Simulation summary

LaPd2SnBi (space group P4/nmm) by r²SCAN → number of electrons in occupied 6p states per Bi atom 3.4, bismuth 6p band centre (filled states only, Fermi level at zero) -3.22 eV
monoclinic Te4 V1 Zr2 (space group C2/m) by r2SCAN+rVV10 → number of electrons in occupied 5p states per Te atom 4.4, tellurium 5p band centre (filled states only, Fermi level at zero) -3.62 eV
tetragonal Ge2 Rh1 Sr1 Zn1 (space group I-4m2) by r²SCAN → number of electrons in occupied 4p states per Ge atom 3.4, germanium 4p band centre (filled states only, Fermi level at zero) -3.02 eV
Sn4As3Se (space group C2/m) by r2SCAN+rVV10 → number of electrons in occupied 5s states per Sn atom 1.6, tin 5s band centre (filled states only, Fermi level at zero) -6.66 eV, number of electrons in occupied 5p states per Sn atom 2.0, number of electrons in occupied 4s states per As atom 1.7, arsenic 4s band centre (filled states only, Fermi level at zero) -10.95 eV, number of electrons in occupied 4p states per As atom 3.6
tetragonal Ge2 Sr1 Zn2 (space group I4/mmm) by r²SCAN → number of electrons in occupied 3d states per Zn atom 10, zinc 3d band centre (filled states only, Fermi level at zero) -8.01 eV, number of electrons in occupied 4s states per Ge atom 1.6, germanium 4s band centre (filled states only, Fermi level at zero) -9.18 eV, number of electrons in occupied 4p states per Ge atom 3.8, germanium 4p band centre (filled states only, Fermi level at zero) -3.32 eV
triclinic Ag6 Mg1 Mo10 O33 (space group P1) by r2SCAN+U → number of electrons in occupied 4d states per Ag atom 9.8, occupied Ag 4d band centre relative to the VBM -2.52 eV, number of electrons in occupied 4d states per Mo atom 3.4, occupied Mo 4d band centre relative to the VBM -5.74 eV, number of electrons in occupied 2p states per O atom 4.8, occupied O 2p band centre relative to the VBM -4.37 eV
tetragonal Ge1 Rh4 Zn2 Zr1 (space group P4/mmm) by r²SCAN → number of electrons in occupied 4s states per Ge atom 1.4, germanium 4s band centre (filled states only, Fermi level at zero) -10.15 eV, number of electrons in occupied 4p states per Ge atom 3.0, germanium 4p band centre (filled states only, Fermi level at zero) -4.74 eV
Rb2AuTaTe4 (space group Fddd) by r2SCAN+rVV10 → number of electrons in occupied 5s states per Te atom 1.8, occupied Te 5s band centre relative to the VBM -11.13 eV, number of electrons in occupied 5p states per Te atom 4.6, occupied Te 5p band centre relative to the VBM -2.51 eV
orthorhombic Cr2 Ru3 V3 (space group Immm) by r²SCAN → number of electrons in occupied 3d states per V atom 3.8, vanadium 3d band centre (filled states only, Fermi level at zero) -2.64 eV, number of electrons in occupied 3d states per Cr atom 5.0, chromium 3d band centre (filled states only, Fermi level at zero) -2.44 eV, number of electrons in occupied 4d states per Ru atom 7.3, ruthenium 4d band centre (filled states only, Fermi level at zero) -3.45 eV
Hf6NbBi2 (space group P-62m) by r²SCAN → number of electrons in occupied 5d states per Hf atom 3.0, hafnium 5d band centre (filled states only, Fermi level at zero) -1.90 eV, number of electrons in occupied 4d states per Nb atom 4.5, niobium 4d band centre (filled states only, Fermi level at zero) -2.04 eV, number of electrons in occupied 6s states per Bi atom 1.5, bismuth 6s band centre (filled states only, Fermi level at zero) -12.03 eV
Zr2TiNi (space group P4mm) by r²SCAN → number of electrons in occupied 4d states per Zr atom 3.2, zirconium 4d band centre (filled states only, Fermi level at zero) -1.42 eV, number of electrons in occupied 3d states per Ti atom 2.9, titanium 3d band centre (filled states only, Fermi level at zero) -1.62 eV, number of electrons in occupied 3d states per Ni atom 8.8, nickel 3d band centre (filled states only, Fermi level at zero) -2.23 eV
hexagonal Pd1 Sb2 Y2 (space group P63mc) by r2SCAN+rVV10 → number of electrons in occupied 4d states per Y atom 2.0, yttrium 4d band centre (filled states only, Fermi level at zero) -3.12 eV, number of electrons in occupied 4d states per Pd atom 9.3, palladium 4d band centre (filled states only, Fermi level at zero) -3.87 eV, number of electrons in occupied 5s states per Sb atom 1.5, antimony 5s band centre (filled states only, Fermi level at zero) -10.16 eV